HfSn2Se6 (space group C2/m) by DFT-r2SCAN -> electron effective mass m* 0.62 m0
ordered In0.25Ga0.5Al0.25As (space group P-42m) by MACE-MPA-0 (machine-learned potential) -> wavenumber of the lowest-lying optical phonon at the Brillouin zone centre (negative if imaginary) 62.61 cm^-1